Simulation summary

Within r²SCAN+U, TmVO3 [Pnma] (at 300 K) is found to have a κL along a of 6.7 W m⁻¹ K⁻¹, a κph ∥ b of 5.6 W m⁻¹ K⁻¹ and a phonon thermal conductivity parallel to c of 6.0 W m⁻¹ K⁻¹.
Within r²SCAN+rVV10, Mo3WS8 [P-6m2] (at a temperature of 300 K) is found to have a κ_lat of 86 W m⁻¹ K⁻¹, an isotopically pure lattice thermal conductivity of 110 W m⁻¹ K⁻¹, a lattice contribution to the thermal conductivity with 100 nm grains of 28 W m⁻¹ K⁻¹, a phonon thermal diffusivity of 45 mm²/s, a CV per unit volume of 1.92 MJ/(m³ K) and an anharmonic linewidth/frequency (heat-capacity-weighted, %) of 0.17.
CuLaSe2 [P21/c] (at a temperature of 300 K) was studied in r²SCAN+rVV10, where its κL along a equals 0.69 W m⁻¹ K⁻¹, its κph ∥ b equals 0.53 W m⁻¹ K⁻¹ and its phonon thermal conductivity parallel to c equals 1.3 W m⁻¹ K⁻¹.
Within r2SCAN, Sc2OSe2 [C2/m] (at 300 K) is found to have a κ_lat of 7.1 W m⁻¹ K⁻¹, an isotopically pure lattice thermal conductivity of 7.3 W m⁻¹ K⁻¹, a lattice contribution to the thermal conductivity with 100 nm grains of 4.5 W m⁻¹ K⁻¹, a phonon thermal diffusivity of 3.9 mm²/s, a CV per unit volume of 1.81 MJ/(m³ K) and an anharmonic linewidth/frequency (heat-capacity-weighted, %) of 1.5.